Calculated properties

With DD-RSH-CAM, we obtain for a Co substitutional on Ca in cubic CaF<sub>2</sub> (remark: this charge state isn't settled) a closest cobalt–fluorine distance, charge state -1 of 2.37 Å, a cobalt displacement from the lattice site in the -1 charge state of 0.06 Å, a closest cobalt–fluorine distance, charge state -3 of 2.57 Å, a cobalt displacement from the lattice site in the -3 charge state of 0.92 Å, a closest cobalt–fluorine distance, charge state -4 of 2.37 Å and a cobalt displacement from the lattice site in the -4 charge state of 1.07 Å.